Simulation summary

With r2SCAN+rVV10, we obtain for Zr6MnIn2 (space group P-62m) a density of states within about 0.4 eV of the Fermi level of 1.024 states/eV per atom.

Calculations on the (10-10) surface of BaPdAg2Ga4 (space group R-3m) (5.1 Å thin film) with DFT (LDA) (remark: doubtful: it includes the strain energy of another functional's geometry) yield a surface energy of 0.96 J/m2.

With DFT-PBEsol, we obtain for the point defect F_{O} in RbAgO2 (space group Pmmm) (sublattice concentration 1/16) a substitution energy of -1.31 eV.

With rev-vdW-DF2, we obtain for ordered W0.5Mo0.5S0.5Te1.25Se0.25 (space group Cm) an energy of formation of -0.40 eV/atom.